Computed values

- FeSb₂, (001) film, roughly 8 Å in thickness, outermost Fe sites occupied by Ni: AM05 density of states within about 0.2 eV of the Fermi level 0.922 states/eV per atom, spin polarisation near the Fermi level -36.70 %, largest spin moment on one atom 1.653 μB
- FeTi2S4 (C2/m), (001) surface, 15.2 Å film: PBEsol (remark: doubtful) density of states within about 0.2 eV of the Fermi level 0.489 states/eV per atom